Simulation summary

At the PBEsol level, cubic Pt7Pb (Fm-3m) (+2% biaxial strain in the (110) plane) shows an energy relative to the unstrained cell of 10.67 meV/atom and a mean in-plane stress, positive in tension of 5.774 GPa.
At the r2SCAN level, orthorhombic Ba3CdO4 (Amm2) shows a hole mass (harmonic mean over directions) of 0.866 m_e and a median energy of the optical transitions of 7.271 eV.
At the WC level, zinc-blende HgTe (remark: doubtful: it includes the strain energy of another functional's geometry) shows an energy relative to the P63/mmc structure of -143.6 meV/atom.
According to r2SCAN, Zr3Sc3Rh4In6 (Amm2) has a volume of 20.0 Å³ per atom.
At the HSE06 level, Fe6InGe (P4/mmm) (+1.5% shear strain between [110] and [001]) (remark: doubtful: it relaxed to a cell whose proportions differ from the given one's by over 8%) shows a calculated band gap of 0.00 eV.
At the PBEsol level, MnCr2SnSe6 (R3) shows a volume of 20.8 Å³ per atom.
According to PBEsol, Hf4Mn (Ibam) (-0.5% biaxial strain in the (001) plane) has a lattice constant a of 5.752 Å, a lattice constant b of 12.58 Å, a lattice constant c of 5.368 Å, a density of 13.15 g/cm³, a mean distance to the nearest neighbour of 2.628 Å and a shortest distance from Hf to its first shell of neighbours of 2.555 Å.
At the LDA level, tetragonal XeBr2 (I4/mmm) shows an energy of formation of -0.18 eV per atom.